Simulation summary

## Cu (Fm-3m), Si-O pair (Si on Cu's site and interstitial O), 108-site supercell, 4.02 Å apart, sharing 1 host neighbour, O beside 6 Cu
r²SCAN results
change in relaxation volume upon pair formation: -0.4 Å³
maximum host-atom displacement: 0.22 Å
Bader charge on Si: 0.14 e
minimum Si-Cu distance: 2.40 Å
displacement of Si from the ideal lattice site: 0.05 Å
Bader charge on O: -1.15 e

## aluminum (#225), substitutional-interstitial Ru-H pair (Ru on the Al site), supercell of 108 sites, pair distance 1.68 Å, 4 shared host neighbours, H with 5 neighbouring Al
r²SCAN results
change in relaxation volume upon pair formation: -0.1 Å³
maximum host-atom displacement: 0.05 Å
Bader charge on Ru: -2.70 e
minimum Ru-Al distance: 2.74 Å
displacement of Ru from the ideal lattice site: 0.04 Å
Bader charge on H: -0.84 e